An antimony substitutional on tungsten in hexagonal NbWSe₄ [P-6m2] (1 in 4) was studied in DFT-LDA (remark: doubtful: it includes the strain energy of another functional's geometry), where its substitution energy E_sub equals 3.50 eV.